* Si solute at the Σ9(114)[1-10] STGB in fcc Ir, one impurity atom per 1.25 nm²: r2SCAN (remark: this method missed its lab check) impurity segregation energy from substitutional solution in bulk iridium, energetically most favourable site (negative if bound) -0.89 eV